Computed values

Formula, Symmetry, Method, Remark, ΔH_mix from the Fm-3m end members Ti and Co [meV/atom]
Ti3Co, "Pm-3m, No. 221", DFT-PBEsol, doubtful: the cell and its end members may not have kept one structure, -69.63